Simulation summary

## Hg2Ta2O7 pyrochlore
r2SCAN results
cell volume per atom: 13.1 Å3/atom

## Li2MgTi2N4 (R-3m)
r2SCAN results
D_calc: 3.81 g/cm3
E_compound − E_competing phases: 14 meV atom⁻¹
cohesive energy: 5.09 eV per atom